compound  symmetry  system  theory  magnetization M [μ_B/atom]
VMn$_{3}$O$_{8}$  R$\bar{3}$m  +1.5% uniaxial deformation along [11$\bar{2}$0]  DFT (LDA)  0.80
CaMnSi  P4/nmm  +0.75% uniaxial deformation along [001]  revPBE  0.72